Simulation summary

## Si3C5, sheet
HSE06 results
theoretical minimum vertical band gap: 2.162 eV

## SnCSi2O8 (C2)
PBEsol results
remark: doubtful
reciprocal of the direction-averaged inverse hole effective mass: 3.396 m₀

## HgLi3 (I4/mmm)
vdW-DF-cx results
remark: doubtful
density of states N(E) averaged over approximately E_F ± 0.2 eV: 0.408 states/eV per atom

## La2CdSnO6 (P21/c), +2.4% shear strain between [100] and [010]
PBEsol results
effective mass of electrons: 0.62 m₀